Calculated properties

With rev-vdW-DF2//r2SCAN+rVV10, we obtain for the reaction Ru(EtCp)2 → C14H17Ru* + H* (by C-H scission; Ru(EtCp)2 = bis(ethylcyclopentadienyl)ruthenium) at a full inhibitor layer of CF3COOH (bound by CF3COOH → C2O2F3* + ½ H2; 6.3 per nm²) on bare Ru(0001) surface (in-plane cell area 1.57 nm²) (remark: not checked against measurements; from a constrained structure, not a true saddle; the inhibitors move aside, over an unknown barrier) an E_TS relative to the separated reactants of 4.13 eV, an E_TS − E_IS, with the adsorbed state as initial state (IS) of 4.86 eV and a shift of the transition-state energy by the inhibitor, inhibited less uninhibited surface, each at its best site of 5.96 eV.
With r2SCAN+rVV10, we obtain for the reaction [S]* + HfCp(NMe2)3 → NMe2* + [S]Hf(C5H5)(NMe2)2* (HfCp(NMe2)3 = (cyclopentadienyl)tris(dimethylamido)hafnium) at a full inhibitor layer of butanethiol (bound by BuSH → C4H9* + S* + ½ H2; 2.7 per nm²) on bare W(110) surface (in-plane cell area 1.48 nm²) (remark: not checked against measurements; from a constrained structure, not a true saddle) an E_TS relative to the separated reactants of 1.35 eV and an E_TS − E_IS, with the adsorbed state as initial state (IS) of 2.26 eV.
With rev-vdW-DF2//r2SCAN+rVV10, we obtain for the reaction [C5H7O2]* + Mo(CO)6 → [C5H7O2]Mo(CO)5* + CO at a full inhibitor layer of acetylacetone (enol) (bound by Hacac + NH2* → C5H7O2* + NH3; 3.4 per nm²) on a-Si3N4 with 4.3 NH2/nm² and 4.3 NH/nm² (in-plane cell area 1.16 nm²) (remark: not checked against measurements; its edge-sharing tetrahedra may be unusually reactive; one patch of a glass that a learned potential made; the slab has a lower form) an E_TS relative to the separated reactants of 0.75 eV, an E_TS − E_IS, with the adsorbed state as initial state (IS) of 1.17 eV, a ΔE_r for forming the adsorbed products from the non-interacting reactants of 0.40 eV and a reaction energy between isolated reactants and isolated products of 0.35 eV.
Calculations on the reaction [C4H9O3P]H* + HfI4 → [C4H9O3P]HfI3* + HI at a full inhibitor layer of butylphosphonic acid (bound by BuPO3H2 + OH* → PC4H10O3* + H2O; 3.4 per nm²), less one molecule per cell, on amorphous SiO2 surface bearing 4.1 OH groups per nm² (in-plane cell area 1.45 nm²) with ωB97M-V//r2SCAN+rVV10 (remark: not checked against measurements; from a constrained structure, not a true saddle; one patch of a glass that a learned potential made; the products lie above the transition state; the slab has a lower form) yield an E_TS relative to the separated reactants of -2.02 eV.
Calculations on the reaction Hf(NMe2)4 → Hf(NMe2)3* + NMe2* (Hf(NMe2)4 = tetrakis(dimethylamido)hafnium) at a full inhibitor layer of aniline (bound by aniline + OH* → C6H6N* + H2O; 4.2 per nm²) on Cu2O(100) with bridging OH at an areal density of 5.6/nm², standing in for copper's native oxide (in-plane cell area 1.43 nm²) with rev-vdW-DF2//r2SCAN+rVV10 (remark: not checked against measurements; from a constrained structure, not a true saddle) yield an E_TS relative to the separated reactants of 4.89 eV and an E_TS − E_IS, with the adsorbed state as initial state (IS) of 5.51 eV.
Calculations on the reaction [C2H3O2]* + Mo(NMe2)4 → NMe2* + [C2H3O2]Mo(NMe2)3* (Mo(NMe2)4 = tetrakis(dimethylamido)molybdenum) at a full inhibitor layer of acetic acid (bound by AcOH → C2H3O2* + ½ H2; 5.6 per nm²) on clean TiN(100) (in-plane cell area 1.78 nm²) with rev-vdW-DF2//r2SCAN+rVV10 (remark: not checked against measurements; from a constrained structure, not a true saddle; its electronic state is in doubt) yield an E_TS relative to the separated reactants of 3.40 eV and an E_TS − E_IS, with the adsorbed state as initial state (IS) of 3.84 eV.
Calculations on the reaction O-H* + HfCp(NMe2)3 → O-Hf(C5H5)(NMe2)2* + HNMe2 (HfCp(NMe2)3 = (cyclopentadienyl)tris(dimethylamido)hafnium) at a full inhibitor layer of hexanethiol (bound by HexSH + OH* → C6H13S* + H2O; 4.2 per nm²), less one molecule per cell, on amorphous HfO2 with 6.7 OH per nm² (1.19 nm² cell) with ωB97M-V//r2SCAN+rVV10 (remark: not checked against measurements; a surface atom is drawn up, over an unknown barrier; an unconfirmed saddle; one patch of a glass that a learned potential made) yield an E_TS relative to the separated reactants of 0.94 eV, an E_TS − E_IS, with the adsorbed state as initial state (IS) of 2.01 eV and a shift of the transition-state energy by the inhibitor, inhibited less uninhibited surface, each at its best site of 2.75 eV.
With optB88-vdW//r2SCAN+rVV10, we obtain for the reaction Mo(cht)(CO)3 → Mo(cht)(CO)2* + CO (Mo(cht)(CO)3 = tricarbonyl(cycloheptatriene)molybdenum) at a full inhibitor layer of bis(dimethylamino)dimethylsilane (bound by SiMe2(NMe2)2 + H* → SiC4H12N* + C2H7N; 1.8 per nm²), less one molecule per cell, on amorphous Al2O3 surface bearing 7.2 OH groups per nm² (in-plane cell area 1.11 nm²) (remark: not checked against measurements; one patch of a glass that a learned potential made; the slab has a lower form) an E_TS relative to the separated reactants of 0.19 eV, an E_TS − E_IS, with the adsorbed state as initial state (IS) of 1.47 eV, a shift of the transition-state energy by the inhibitor, inhibited less uninhibited surface, each at its best site of 0.04 eV, a ΔE_r for forming the adsorbed products from the non-interacting reactants of -0.21 eV and a reaction energy between isolated reactants and isolated products of -0.30 eV.
Calculations on the reaction HfCp(NMe2)3 → C11H22HfN3* + H* (by C-H scission; HfCp(NMe2)3 = (cyclopentadienyl)tris(dimethylamido)hafnium) at a full inhibitor layer of 3-hexyne (bound by hexyne → C6H9* + ½ H2; 2.7 per nm²), less one molecule per cell, on bare Cu(111) surface (in-plane cell area 1.48 nm²) with r2SCAN+rVV10 (remark: not checked against measurements; an unconfirmed saddle; the inhibitors move aside, over an unknown barrier) yield an E_TS relative to the separated reactants of 0.08 eV, an E_TS − E_IS, with the adsorbed state as initial state (IS) of 1.08 eV and a shift of the transition-state energy by the inhibitor, inhibited less uninhibited surface, each at its best site of 0.73 eV.
Calculations on the reaction Si-CH3 + H2O → Si-OH + CH4 of one molecule with one Si-CH3 bond in organosilicate glass (SiCOH) with two methyl groups to three Si (modelled as Si27C18O45H54) (lowest found in a search over such bonds) with rev-vdW-DF2 on r2SCAN+rVV10 geometries (remark: barely checked against measurements; the glass is a bond-switching model; probably about 0.2 eV too low, to judge by coupled cluster on molecules) yield an E(TS) − E(free molecule) − E(empty glass) of 1.59 eV.
Calculations on the reaction Ru(tmm)(CO)3 → Ru(tmm)(CO)2* + CO* (Ru(tmm)(CO)3 = tricarbonyl(trimethylenemethane)ruthenium) at a full inhibitor layer of (dimethylamino)trimethylsilane (bound by SiMe3(NMe2) → SiC5H14N* + ½ H2; 2.0 per nm²), less one molecule per cell, on bare Co(0001) surface (in-plane cell area 1.47 nm²) with optB88-vdW//r2SCAN+rVV10 (remark: not checked against measurements; from a constrained structure, not a true saddle) yield an E_TS relative to the separated reactants of -2.56 eV, an E_TS − E_IS, with the adsorbed state as initial state (IS) of 0.27 eV and a shift of the transition-state energy by the inhibitor, inhibited less uninhibited surface, each at its best site of -0.34 eV.
With ωB97M-V//r2SCAN+rVV10, we obtain for the reaction O-H* + Ru(EtCp)2 → O-Ru(EtCp)* + EtCpH (Ru(EtCp)2 = bis(ethylcyclopentadienyl)ruthenium) at a full inhibitor layer of butylphosphonic acid (bound by BuPO3H2 + OH* → PC4H10O3* + H2O; 4.7 per nm²), less one molecule per cell, on amorphous Ta2O5 with 4.7 OH per nm² (1.27 nm² cell) (remark: not checked against measurements; from a constrained structure, not a true saddle; one patch of a glass that a learned potential made; the reference layer relaxed to a lower form; the slab has a lower form) an E_TS relative to the separated reactants of 2.08 eV, an E_TS − E_IS, with the adsorbed state as initial state (IS) of 2.96 eV and a shift of the transition-state energy by the inhibitor, inhibited less uninhibited surface, each at its best site of 1.84 eV.